First-principles data

Task: estimate the PBE result for a two-dimensional (2D) nanosheet of HfSn₂S₅Se (+1.2% in-plane biaxial strain).
Answer: ionization energy 6.2 eV

Task: estimate the LDA result for a two-dimensional (2D) nanosheet of HfZrS₄ (-1% in-plane biaxial strain).
Answer: ionization energy 6.4 eV